Calculated properties

When P substituting for N (5-fold site) in Li4Sr3Ge2N6 [C2/m] (1 in 18) is calculated with DFT-HSE06, the substitutional energy is 0.29 eV.
We ran DFT-r2SCAN on P_O (site 5 of 7) in Mo2Zn3O9 [P2_1/m] (site fraction 1/36) and found that its substitutional energy is 5.20 eV.